* unpassivated Si(100) p(2×2) surface with buckled dimers, reaction AlMe2(OiPr) → AlMe(OiPr)* + Me* (dissociative adsorption), 1.18 nm² cell: rev-vdW-DF2//r2SCAN+rVV10 (remark: not checked against measurements) binding energy before reaction (negative if bound) -2.59 eV, product energy referenced to the separated reactants -3.13 eV, E(product, best site found) − E(separated reactants) -3.20 eV
* amorphous SiO2 with 4.1 OH per nm², carrying the product of Ru(chd)(CO)3 → Ru(chd)(CO)2* + CO, reaction Ru(chd)(CO)2* + H2 → Ru(chd)(CO)2(H2) (which leaves the surface), 1.45 nm² cell: optB88-vdW//r2SCAN+rVV10 (remark: not checked against measurements; one patch of a glass that a learned potential made; the precursor's own reaction is doubtful; the slab has a lower form) reaction energy from the separated reactants to the adsorbed products -0.28 eV, energy of the separated products relative to the separated reactants 0.58 eV, ΔE<sub>des</sub> (gaseous product) 0.87 eV
* tetragonal (P42/nmc) Hf0.5Zr0.5O2 with Gd on 6.25% of the cation sites and F on 3.12% of the anion sites, stress-free, one quasi-random Hf15Zr15Gd2O62F2 cell: r2SCAN+rVV10 mean net Bader charge of Gd 2.23 e, mean net Bader charge of Hf 2.73 e, mean net Bader charge of Zr 2.70 e, mean net Bader charge of O -1.36 e, mean net Bader charge of F -0.81 e
* ZrAl (Cmcm), interstitial N: PBEsol + defect scattering theory (remark: not checked against measurements) orientationally averaged specific residual resistivity (dilute limit) 15.1 μΩ cm per at.%
* an adlayer of atomic N on Si-terminated NbSi2(10-12), 1.53 nm² cell: rev-vdW-DF2 (remark: not checked against measurements; the surface itself rearranges; lies above a mixture of thinner and denser layers in rev-vdW-DF2) average formation energy per adsorbate with respect to N<sub>2</sub> gas, 7.8 adsorbates/nm² -0.91 eV, average formation energy per adsorbate with respect to N<sub>2</sub> gas, 9.8 adsorbates/nm² -0.86 eV
* hydroxylated cubic bixbyite In<sub>2</sub>O<sub>3</sub>(111) (3.4 bridging OH/nm²), S atom (in C2H5S; bonded to C, and to 2 In of the surface) of the adsorbed product of the step OH* + EtSH → SEt* + H2O, coverage 0.56 per nm²: r2SCAN ΔSCF on r2SCAN+rVV10 geometries (remark: not checked against measurements; the product may have lower forms) S 2p3/2 core-level shift relative to S bonded to H and C in gas-phase ethanethiol -3.05 eV, initial-state part of the S 2p3/2 shift (relative to S bonded to H and C in gaseous EtSH) -0.66 eV, final-state (screening) part of the S 2p3/2 shift (relative to S bonded to H and C in gaseous EtSH) -2.39 eV
* gas-phase reaction SiMe3(NC4H8) + NH3 → SiMe3(NH2) + pyrrolidine, NC4H8: pyrrolidino: PBE0-D3(BJ) (remark: not checked against measurements) heat of reaction at 298 K (ΔH, negative if exothermic) 8.2 kJ mol⁻¹, ΔS(298 K, 1 bar) for the reaction 29 J/(mol K)
* BBB on the (211) surface of rhodium: rev-vdW-DF2 (remark: the surface itself rearranges; some starts fell apart, so it may be short-lived) nearest surface Rh distance from adsorbate B 2.01 angstrom, intra-adsorbate B–B bond length 1.79 angstrom
* O interstitial in amorphous Ga-Zn-O (Ga:Zn = 1:2), at a site where it rests at charge 0 as a peroxide ion, with O bonded to Ga at 1.89 Å, Zn at 2.03 Å, and O bonded to Zn at 2.05 Å, Zn at 2.23 Å, Zn at 2.24 Å: HISS (remark: a learned potential made the glass; not checked against measurements, and a related check on crystals missed; a single hole may be bound too weakly; one site in one model) E<sub>CBM</sub> - E(-1/0) 1.65 eV, E<sub>CBM</sub> - E(-2/-1) 1.97 eV, E(-1/0) - E<sub>VBM</sub> 2.01 eV, E(-2/-1) - E<sub>VBM</sub> 1.70 eV
* SiO<sub>2</sub> on pseudomorphic Si<sub>0.75</sub>Ge<sub>0.25</sub>(110) with the in-plane lattice constant of Si, Si dangling bond (backed by three Si, a centre of the Pb family) near the interface, 0.8 Å into the Si0.75Ge0.25 from interface 2: HISS (remark: one site in one model; the same calculation in HSE06 failed its lab check on Si and SiC) effective correlation energy U (negative for negative-U behavior), charge state 0 1.15 eV
* diffusion of C atoms along the Σ5 (210) symmetric tilt grain boundary ([001] tilt axis) in bcc Nb: r2SCAN (remark: this method missed its lab check) relative energy of substitutional C, referenced to the most stable C state there 1.29 eV, interstitial C energy relative to the most stable C site there 0.00 eV
* InH<sub>3</sub>⁺ (weakly bound cluster of fragments) + H<sub>2</sub>O + 2e⁻ product channel of electron collisions with InH<sub>3</sub>(OH<sub>2</sub>) in the gas phase: r2SCAN-D4//ωB97X-D3(BJ) (remark: not checked against measurements) thermochemical reaction threshold ΔE(0 K) 9.96 eV
* gaseous RuO2Cl2, name: dichlorodioxoruthenium: PBE0-D3(BJ)//ωB97X-D3(BJ) (remark: not checked against measurements) adiabatic ionization potential 10.10 eV, vertical EA 3.06 eV, EA_ad 3.51 eV, anion vertical detachment energy 3.74 eV
* AlH2Cp adsorbed on Al-terminated θ-CuAl2(001): r2SCAN+rVV10//rev-vdW-DF2 (remark: the same calculation in rev-vdW-DF2 missed its lab check on binding energies) adsorption Gibbs free energy ΔG<sub>ads</sub>(T, p) at T = 200 °C and p = 10 Pa, harmonic approximation -0.68 eV, adsorption Gibbs free energy ΔG<sub>ads</sub>(T, p) at T = 300 °C and p = 10 Pa, harmonic approximation -0.41 eV, adsorption Gibbs free energy ΔG<sub>ads</sub>(T, p) at T = 400 °C and p = 10 Pa, harmonic approximation -0.15 eV
* bare, unpassivated NiSi(010) (space group No. 62, Pnma setting, b shortest), surface Ni atom (bonded to 4 Si, and to C of the adsorbate; level with the adsorbate-free surface's top heavy atom) beside reacted CF2 (split into CF (on Ni and Si) and F (on Si)), coverage 0.89 per nm²: r2SCAN+rVV10 (remark: the thin slab distorts; the surface is metastable, as it has a lower form; other products may be lower) d<sub>min</sub>(Ni–Si) 2.25 angstrom, length of the longest nickel–silicon bond 2.29 angstrom, surface–adsorbate Ni–C bond length 2.12 angstrom
* aqueous-phase scission of the Si-O linkage by NH<sub>3</sub> in the Si(CH<sub>3</sub>)(OH)<sub>2</sub>-OSiH<sub>3</sub> cluster representing a low-κ SiCOH dielectric, 3 further explicit waters, etchant at 1 mol/L, associative path: ωB97M-V/SMD//B3LYP-D4 (remark: this method missed its lab check) contribution of the gas-phase electronic energy to Δ‡G at T = 25 °C 77.1 kJ mol⁻¹, contribution of implicit solvation to the free energy of activation at 25 °C -40.6 kJ mol⁻¹, zero-point correction to the Gibbs free energy barrier at 25 °C 16.8 kJ mol⁻¹, finite-temperature enthalpy correction to the Gibbs free energy barrier (without ZPVE) at 25 °C -6.3 kJ mol⁻¹, −TΔS‡ at 25 °C 65.1 kJ mol⁻¹
* the transition state of the gas-phase reaction Ru(C2H5)Cp(CO)2 + cyclo[NHSiH2NHSiH2] → Ru(NHSiH2NHSiH2CH2CH3)Cp(CO)2, singlet path; second reactant: a molecular model of a silazane ring of two Si; surface modeled: silicon nitride: ωB97X-D3(BJ) magnitude of the imaginary vibrational frequency 185 cm⁻¹, bond length d_Ru–Si of the additional bond between the two reacting species 2.94 angstrom, Mayer bond order (MBO) of the additional Ru–Si bond linking the reactants 0.14, net charge of the first reactant fragment from Hirshfeld population analysis 0.27 e
* (001)-oriented ferroelectric KNbO<sub>3</sub> film (P4mm) sandwiched between short-circuited VN(001) electrodes, 17 cation planes thick, ending in KO, rock-salt VN strained to fit the film, abrupt single-domain model, polarity named as it started: r2SCAN+rVV10 (remark: not checked against measurements) bulk value of the average out-of-plane cation–anion polar shift 0.14 angstrom
* Sc-doped wurtzite GaN with Sc on 25% of cation sites, (0001) film at 0% biaxial strain, one quasi-random Ga36Sc12N48 cell: LDA (remark: not checked against measurements) open-circuit longitudinal sound velocity along the c axis 7.27 km s⁻¹
* tetragonal ZrO<sub>2</sub> (P42/nmc) doped with nitrogen on 3.12% of the anion sites, charge-balanced by oxygen vacancies on 1.56% of the O sites, clamped to the polar phase's (001) plane at +2% biaxial strain, in its own lowest orientation, Zr32O61N2 cell: HSE06 on r2SCAN+rVV10 geometries (remark: not checked against measurements; the tetragonal cell is distorted, and is tetragonal only on average) theoretical band-gap energy (counting any defect levels) 4.6 eV
* amorphous InGaZnO4, O atom (neighbours Zn at 1.89 Å (which has 4 O), Zn at 1.91 Å (4 O), In at 2.11 Å (6 O)), defect-free, quenched sample 4, 1 eV broadening, energy scale calibrated to ZnO's measured peak: LAK with a full core hole on r2SCAN geometries (remark: not checked against measurements; a learned potential made the glass) O K-edge XAS peak cross-section (1st of 3 peaks) 0.95 Mb, absolute height of the 2nd of 3 peaks in the oxygen K-edge absorption spectrum 0.97 Mb, σ<sub>peak</sub> (O K-edge XAS, peak 3 of 3) 0.31 Mb
* MoF<sub>2</sub> on N/Mo(110) at an N precoverage of 8.0 atoms/nm², 1.12 nm² cell: rev-vdW-DF2 (remark: this method missed its lab check on clean surfaces; the surface itself rearranges) formation energy referenced to solid Mo and gas-phase HF and H<sub>2</sub> -1.91 eV, ΔE<sub>ads</sub> relative to the clean surface (positive = weaker adsorption) 0.01 eV
* insertion reaction AlF<sub>3</sub> + SiH<sub>2</sub> → Al(SiH<sub>2</sub>F)F<sub>2</sub> in the gas phase: CCSD(T)//ωB97X-D3(BJ) (remark: the same calculation in ωB97M-V missed its lab check on activation energies) TS enthalpy at 298 K relative to separated reactants (singlet pathway, step 2 of 2) -124.4 kJ mol⁻¹
* amorphous Al2O3 with 7.2 OH per nm², reaction HCOOH → O2CH* + H* (by O-H scission), 1.11 nm² cell, gas at 10 Pa: transition-state theory on optB88-vdW//r2SCAN+rVV10 (remark: r2SCAN+rVV10 missed its lab check on sticking probabilities; includes a surface proton's move; one patch of a glass that a learned potential made; the product can fall back, so it assumes a further step that takes 1 s; the slab has a lower form; with estimated vibrations) log10 of the site-normalised net rate (s⁻¹) at 150 °C, parallel reactions not considered 1.5, log10 of the site-normalised net rate (s⁻¹) at 250 °C, parallel reactions not considered -0.5, log10 of the site-normalised net rate (s⁻¹) at 350 °C, parallel reactions not considered -2.6, log10 of the site-normalised net rate (s⁻¹) at 450 °C, parallel reactions not considered -4.1